Relaxed structures from a DFT study of Hf at the Σ11 (113)[1-10] symmetric tilt grain boundary in fcc Ir

They can include metastable forms and reference structures, such as a clean host or a free molecule. Learned potentials proposed many of the starting structures, and made any amorphous part.

A slab (HfIr153), relaxed in r2SCAN with the first 21 atoms held:
154
Lattice="9.5158 -4.5086 0 0 9.0173 0 0 0 37.1" pbc="T T F"
Ir 2.036 0.199 17.839
Ir 4.755 0.199 17.839
Ir 7.474 0.199 17.839
Ir 0.677 4.708 17.839
Ir 3.396 4.707 17.839
Ir 6.114 4.707 17.839
Ir 8.833 4.707 17.839
Ir 7.474 -2.278 19.133
Ir 0.677 2.231 19.133
Ir 3.396 2.231 19.133
Ir 6.114 2.231 19.133
Ir 8.833 2.231 19.133
Ir 2.036 6.739 19.133
Ir 4.755 6.739 19.133
Ir 2.036 0.206 20.416
Ir 4.755 0.206 20.416
Ir 7.474 0.206 20.416
Ir 0.677 4.715 20.416
Ir 3.396 4.715 20.416
Ir 6.114 4.715 20.416
Ir 8.833 4.715 20.416
Hf 3.394 2.149 6.256
Ir 4.761 -2.213 6.48
Ir 7.454 -2.187 6.5
Ir 0.602 2.32 6.471
Ir 6.188 2.321 6.471
Ir 8.853 2.32 6.499
Ir 2.03 6.805 6.48
Ir 0.698 -0.154 7.361
Ir 3.395 -0.235 7.434
Ir 6.09 -0.154 7.362
Ir 8.82 -0.164 7.406
Ir 2.041 4.312 7.431
Ir 4.748 4.315 7.432
Ir 7.484 4.345 7.406
Ir 2.06 1.835 8.606
Ir 4.731 1.835 8.606
Ir 6.104 -2.682 8.678
Ir 8.836 -2.691 8.68
Ir 7.469 1.819 8.68
Ir 0.686 6.336 8.676
Ir 3.396 6.279 8.666
Ir 2.037 -0.6 9.795
Ir 4.757 -0.6 9.796
Ir 7.465 -0.621 9.786
Ir 0.675 3.883 9.792
Ir 3.396 3.878 9.776
Ir 6.118 3.882 9.791
Ir 8.845 3.887 9.786
Ir 7.469 -3.082 10.94
Ir 3.394 1.439 10.933
Ir 8.836 1.427 10.941
Ir 2.035 5.936 10.947
Ir 4.753 5.936 10.948
Ir 0.659 1.427 10.964
Ir 6.129 1.428 10.964
Ir 3.395 -1.024 12.09
Ir 6.11 -1.03 12.106
Ir 8.829 -1.027 12.102
Ir 2.033 3.476 12.095
Ir 4.756 3.477 12.096
Ir 7.477 3.482 12.102
Ir 0.678 7.988 12.105
Ir 8.837 -3.485 13.271
Ir 2.04 1.024 13.272
Ir 4.75 1.024 13.272
Ir 7.47 1.024 13.271
Ir 0.677 5.53 13.275
Ir 3.396 5.53 13.276
Ir 6.114 5.53 13.275
Ir 4.753 -1.44 14.425
Ir 7.472 -1.439 14.428
Ir 0.675 3.069 14.428
Ir 3.395 3.068 14.425
Ir 6.114 3.07 14.428
Ir 8.833 3.069 14.428
Ir 2.037 7.577 14.425
Ir 0.679 0.616 15.577
Ir 3.395 0.616 15.579
Ir 6.111 0.616 15.577
Ir 8.828 0.619 15.573
Ir 2.036 5.125 15.578
Ir 4.753 5.125 15.579
Ir 7.478 5.128 15.574
Ir 6.116 -1.843 16.788
Ir 8.835 -1.841 16.785
Ir 2.037 2.667 16.787
Ir 4.757 2.667 16.787
Ir 7.474 2.668 16.785
Ir 0.677 7.175 16.787
Ir 3.396 7.175 16.786
Ir 6.114 -1.836 21.468
Ir 8.834 -1.836 21.468
Ir 2.036 2.672 21.468
Ir 4.755 2.672 21.469
Ir 7.473 2.672 21.468
Ir 0.677 7.181 21.468
Ir 3.395 7.181 21.469
Ir 0.676 0.624 22.69
Ir 3.396 0.623 22.69
Ir 6.114 0.623 22.69
Ir 8.833 0.623 22.689
Ir 2.036 5.132 22.691
Ir 4.755 5.132 22.691
Ir 7.474 5.131 22.69
Ir 4.755 -1.432 23.815
Ir 7.474 -1.432 23.815
Ir 0.677 3.076 23.815
Ir 3.396 3.076 23.815
Ir 6.114 3.076 23.815
Ir 8.834 3.076 23.815
Ir 2.036 7.585 23.815
Ir 8.833 -3.48 25.004
Ir 2.036 1.029 25.004
Ir 4.755 1.029 25.004
Ir 7.474 1.029 25.004
Ir 0.677 5.538 25.004
Ir 3.396 5.537 25.004
Ir 6.115 5.537 25.004
Ir 3.394 -1.021 26.151
Ir 6.113 -1.022 26.151
Ir 8.832 -1.022 26.151
Ir 2.035 3.487 26.15
Ir 4.754 3.487 26.151
Ir 7.472 3.487 26.15
Ir 0.676 7.996 26.15
Ir 7.474 -3.069 27.311
Ir 0.677 1.44 27.311
Ir 3.396 1.44 27.311
Ir 6.115 1.44 27.311
Ir 8.833 1.44 27.311
Ir 2.037 5.949 27.311
Ir 4.755 5.949 27.311
Ir 2.036 -0.64 28.426
Ir 4.755 -0.64 28.426
Ir 7.474 -0.64 28.426
Ir 0.677 3.869 28.426
Ir 3.396 3.869 28.426
Ir 6.115 3.869 28.426
Ir 8.834 3.869 28.426
Ir 6.112 -2.63 29.715
Ir 8.831 -2.63 29.715
Ir 2.034 1.878 29.715
Ir 4.753 1.878 29.715
Ir 7.472 1.878 29.715
Ir 0.675 6.387 29.715
Ir 3.393 6.387 29.715
Ir 0.677 -0.146 30.602
Ir 3.396 -0.146 30.602
Ir 6.115 -0.146 30.602
Ir 8.833 -0.146 30.602
Ir 2.036 4.363 30.602
Ir 4.755 4.363 30.602
Ir 7.474 4.363 30.602

A slab (HfIr153), relaxed in r2SCAN with the first 21 atoms held:
154
Lattice="9.5158 -4.5086 0 0 9.0173 0 0 0 37.1" pbc="T T F"
Ir 2.036 0.199 17.839
Ir 4.755 0.199 17.839
Ir 7.474 0.199 17.839
Ir 0.677 4.708 17.839
Ir 3.396 4.707 17.839
Ir 6.114 4.707 17.839
Ir 8.833 4.707 17.839
Ir 7.474 -2.278 19.133
Ir 0.677 2.231 19.133
Ir 3.396 2.231 19.133
Ir 6.114 2.231 19.133
Ir 8.833 2.231 19.133
Ir 2.036 6.739 19.133
Ir 4.755 6.739 19.133
Ir 2.036 0.206 20.416
Ir 4.755 0.206 20.416
Ir 7.474 0.206 20.416
Ir 0.677 4.715 20.416
Ir 3.396 4.715 20.416
Ir 6.114 4.715 20.416
Ir 8.833 4.715 20.416
Ir 4.755 -2.203 6.492
Ir 7.473 -2.203 6.492
Ir 0.676 2.305 6.492
Ir 3.395 2.305 6.492
Ir 6.114 2.305 6.492
Ir 8.833 2.305 6.492
Ir 2.036 6.814 6.492
Ir 0.674 -0.182 7.388
Ir 3.393 -0.181 7.388
Ir 6.112 -0.181 7.388
Ir 8.83 -0.182 7.388
Ir 2.033 4.327 7.388
Ir 4.752 4.327 7.388
Ir 7.471 4.327 7.388
Ir 6.114 -2.698 8.665
Ir 8.833 -2.698 8.665
Ir 2.036 1.811 8.665
Ir 4.755 1.811 8.665
Ir 7.473 1.811 8.665
Ir 0.676 6.32 8.665
Ir 3.395 6.32 8.665
Ir 2.037 -0.618 9.791
Ir 4.756 -0.618 9.791
Ir 7.475 -0.618 9.791
Ir 0.678 3.891 9.791
Ir 3.397 3.891 9.791
Ir 6.115 3.891 9.791
Ir 8.834 3.891 9.791
Ir 7.472 -3.077 10.942
Ir 0.676 1.431 10.942
Ir 3.394 1.431 10.942
Ir 6.113 1.431 10.942
Ir 8.832 1.431 10.942
Ir 2.035 5.94 10.942
Ir 4.754 5.94 10.942
Ir 3.395 -1.028 12.097
Ir 6.113 -1.028 12.097
Ir 8.832 -1.028 12.097
Ir 2.035 3.481 12.097
Ir 4.754 3.481 12.097
Ir 7.473 3.481 12.097
Ir 0.676 7.989 12.097
Ir 8.833 -3.485 13.275
Ir 2.036 1.023 13.275
Ir 4.755 1.024 13.275
Ir 7.474 1.023 13.275
Ir 0.677 5.532 13.275
Ir 3.396 5.532 13.275
Ir 6.114 5.532 13.275
Ir 4.755 -1.439 14.424
Ir 7.473 -1.439 14.424
Ir 0.676 3.07 14.425
Ir 3.395 3.07 14.425
Ir 6.114 3.07 14.424
Ir 8.833 3.07 14.424
Ir 2.036 7.578 14.424
Ir 0.676 0.617 15.578
Ir 3.394 0.617 15.578
Ir 6.113 0.617 15.577
Ir 8.832 0.617 15.578
Ir 2.035 5.125 15.578
Ir 4.754 5.125 15.578
Ir 7.473 5.125 15.577
Ir 6.115 -1.841 16.788
Ir 8.834 -1.842 16.787
Ir 2.037 2.667 16.787
Ir 4.756 2.667 16.786
Ir 7.475 2.667 16.788
Ir 0.678 7.175 16.787
Ir 3.397 7.175 16.787
Ir 6.113 -1.837 21.468
Ir 8.834 -1.836 21.469
Ir 2.037 2.67 21.471
Ir 4.755 2.672 21.469
Ir 7.476 2.671 21.468
Ir 0.678 7.181 21.469
Ir 3.394 7.18 21.469
Ir 0.677 0.623 22.69
Ir 3.395 0.623 22.691
Ir 6.109 0.622 22.688
Ir 8.833 0.62 22.686
Ir 2.036 5.131 22.691
Ir 4.756 5.129 22.686
Ir 7.479 5.131 22.688
Ir 4.751 -1.434 23.817
Ir 7.472 -1.432 23.818
Ir 0.678 3.075 23.82
Ir 3.395 3.075 23.82
Ir 6.116 3.076 23.818
Ir 8.837 3.075 23.816
Ir 2.036 7.588 23.824
Ir 8.822 -3.483 24.986
Ir 2.036 1.035 25.02
Ir 4.765 1.025 24.986
Ir 7.475 1.024 24.991
Ir 0.673 5.535 25.001
Ir 3.398 5.534 25.001
Ir 6.112 5.532 24.992
Ir 3.389 -1.014 26.159
Ir 6.112 -1.026 26.155
Ir 8.837 -1.024 26.157
Ir 2.034 3.487 26.176
Ir 4.747 3.485 26.158
Ir 7.473 3.482 26.155
Ir 0.679 8.002 26.159
Ir 7.473 -3.077 27.295
Ir 0.68 1.446 27.332
Ir 3.391 1.447 27.334
Ir 6.114 1.431 27.294
Ir 8.82 1.449 27.29
Ir 2.036 5.949 27.297
Ir 4.768 5.957 27.29
Ir 7.48 -0.652 28.436
Ir 4.743 -0.621 28.448
Ir 6.108 3.856 28.437
Ir 8.844 3.889 28.448
Ir 2.035 -0.618 28.476
Ir 0.681 3.874 28.451
Ir 3.389 3.874 28.451
Ir 0.651 6.366 29.61
Ir 3.42 6.365 29.61
Ir 8.778 -2.671 29.676
Ir 6.078 -2.648 29.722
Ir 4.809 1.836 29.673
Ir 7.504 1.862 29.722
Hf 2.037 1.892 29.933
Ir 6.15 -0.162 30.619
Ir 8.871 -0.169 30.629
Ir 4.715 4.338 30.627
Ir 7.438 4.348 30.62
Ir 0.629 -0.224 30.689
Ir 3.439 -0.227 30.689
Ir 2.033 4.461 30.696

A slab (HfIr153), relaxed in r2SCAN with the first 21 atoms held:
154
Lattice="9.5158 -4.5086 0 0 9.0173 0 0 0 37.1" pbc="T T F"
Ir 2.036 0.199 17.839
Ir 4.755 0.199 17.839
Ir 7.474 0.199 17.839
Ir 0.677 4.708 17.839
Ir 3.396 4.707 17.839
Ir 6.114 4.707 17.839
Ir 8.833 4.707 17.839
Ir 7.474 -2.278 19.133
Ir 0.677 2.231 19.133
Ir 3.396 2.231 19.133
Ir 6.114 2.231 19.133
Ir 8.833 2.231 19.133
Ir 2.036 6.739 19.133
Ir 4.755 6.739 19.133
Ir 2.036 0.206 20.416
Ir 4.755 0.206 20.416
Ir 7.474 0.206 20.416
Ir 0.677 4.715 20.416
Ir 3.396 4.715 20.416
Ir 6.114 4.715 20.416
Ir 8.833 4.715 20.416
Ir 4.755 -2.203 6.493
Ir 7.474 -2.202 6.493
Ir 0.677 2.306 6.493
Ir 3.395 2.306 6.493
Ir 6.114 2.306 6.493
Ir 8.833 2.306 6.493
Ir 2.036 6.815 6.493
Ir 0.674 -0.181 7.389
Ir 3.393 -0.181 7.39
Ir 6.112 -0.181 7.389
Ir 8.83 -0.181 7.389
Ir 2.033 4.328 7.389
Ir 4.752 4.328 7.389
Ir 7.471 4.328 7.389
Ir 6.114 -2.697 8.666
Ir 8.833 -2.697 8.666
Ir 2.036 1.812 8.666
Ir 4.754 1.812 8.666
Ir 7.473 1.812 8.666
Ir 0.676 6.321 8.666
Ir 3.395 6.32 8.666
Ir 2.037 -0.617 9.792
Ir 4.756 -0.617 9.792
Ir 7.475 -0.617 9.792
Ir 0.678 3.892 9.792
Ir 3.397 3.892 9.792
Ir 6.115 3.892 9.792
Ir 8.834 3.892 9.792
Ir 7.473 -3.077 10.943
Ir 0.676 1.432 10.943
Ir 3.394 1.432 10.943
Ir 6.113 1.432 10.943
Ir 8.832 1.432 10.943
Ir 2.035 5.941 10.943
Ir 4.754 5.941 10.943
Ir 3.395 -1.028 12.099
Ir 6.113 -1.027 12.098
Ir 8.832 -1.027 12.098
Ir 2.035 3.481 12.098
Ir 4.754 3.481 12.098
Ir 7.473 3.481 12.098
Ir 0.676 7.99 12.097
Ir 8.833 -3.485 13.275
Ir 2.036 1.024 13.275
Ir 4.755 1.024 13.276
Ir 7.474 1.024 13.275
Ir 0.677 5.533 13.275
Ir 3.396 5.532 13.275
Ir 6.114 5.532 13.275
Ir 4.755 -1.438 14.424
Ir 7.473 -1.438 14.425
Ir 0.676 3.07 14.425
Ir 3.395 3.07 14.425
Ir 6.114 3.07 14.425
Ir 8.832 3.07 14.425
Ir 2.035 7.579 14.424
Ir 0.675 0.617 15.578
Ir 3.394 0.617 15.579
Ir 6.114 0.617 15.578
Ir 8.832 0.617 15.578
Ir 2.036 5.126 15.578
Ir 4.754 5.126 15.578
Ir 7.472 5.126 15.578
Ir 6.114 -1.841 16.785
Ir 8.834 -1.842 16.788
Ir 2.037 2.667 16.787
Ir 4.756 2.667 16.786
Ir 7.475 2.667 16.788
Ir 0.679 7.177 16.785
Ir 3.397 7.176 16.787
Ir 6.115 -1.836 21.467
Ir 8.836 -1.836 21.473
Ir 2.038 2.672 21.467
Ir 4.753 2.672 21.467
Ir 7.472 2.673 21.472
Ir 0.676 7.181 21.466
Ir 3.396 7.181 21.467
Ir 0.68 0.623 22.691
Ir 3.396 0.622 22.694
Ir 6.111 0.623 22.69
Ir 8.831 0.628 22.694
Ir 2.035 5.128 22.69
Ir 4.756 5.128 22.689
Ir 7.476 5.136 22.693
Ir 4.755 -1.436 23.812
Ir 7.473 -1.434 23.817
Ir 0.662 3.075 23.794
Ir 3.396 3.079 23.82
Ir 6.129 3.075 23.794
Ir 8.834 3.076 23.817
Ir 2.036 7.581 23.811
Ir 8.834 -3.476 25.011
Ir 2.042 1.031 25.011
Ir 4.749 1.03 25.01
Ir 7.472 1.032 25.01
Ir 0.677 5.54 25.008
Ir 3.395 5.529 25.01
Ir 6.114 5.539 25.007
Ir 3.394 -1.061 26.136
Ir 6.125 -0.994 26.136
Ir 2.02 3.48 26.137
Ir 4.769 3.48 26.137
Ir 0.664 8.024 26.136
Ir 8.83 -1.02 26.16
Ir 7.474 3.489 26.162
Ir 7.476 -3.067 27.319
Ir 0.694 1.449 27.327
Ir 3.396 1.431 27.331
Ir 6.097 1.45 27.326
Ir 8.832 1.441 27.319
Ir 2.031 5.953 27.308
Ir 4.76 5.952 27.309
Ir 2.044 -0.644 28.426
Ir 4.747 -0.645 28.426
Ir 7.43 -0.65 28.431
Ir 0.657 3.877 28.442
Ir 6.133 3.878 28.443
Ir 8.876 3.859 28.431
Hf 3.395 3.899 28.484
Ir 6.103 -2.655 29.712
Ir 8.836 -2.644 29.717
Ir 7.467 1.865 29.715
Ir 0.684 6.362 29.714
Ir 2 1.882 29.824
Ir 4.787 1.884 29.828
Ir 3.395 6.396 29.793
Ir 0.683 -0.172 30.614
Ir 6.108 -0.171 30.614
Ir 8.806 -0.165 30.603
Ir 3.396 -0.129 30.614
Ir 7.501 4.344 30.603
Ir 2.013 4.345 30.672
Ir 4.78 4.345 30.674
